{"formula": "Cd2HgTe3", "sg": "P3m1, no. 156", "case": "+1.5% shear, axes [1-100] and [11-20]", "xc": "DFT (r2SCAN)", "energy relative to the unstrained cell [meV/atom]": 0.417, "shear stress [GPa]": 0.242}
{"formula": "anatase titania", "case": "+4.5% shear, axes [110] and [001]", "xc": "GFN1-xTB (tight binding)", "energy relative to the unstrained cell [meV/atom]": 2.623, "shear stress [GPa]": 1.966}
{"formula": "GaO3Sc", "sg": "R3c, no. 161", "case": "(0001) plane strained biaxially by -1%", "xc": "PET-MAD-S 1.6+D3(BJ) (machine-learned potential)", "energy relative to the unstrained cell [meV/atom]": 2.717, "mean in-plane stress, positive in tension [GPa]": -4.177}
{"formula": "Cl5K3Rb2", "sg": "C2/m, no. 12", "case": "(001) plane strained biaxially by -1%", "xc": "SevenNet-0+D3(BJ) (machine-learned potential)", "energy relative to the unstrained cell [meV/atom]": 0.543, "mean in-plane stress, positive in tension [GPa]": -0.309}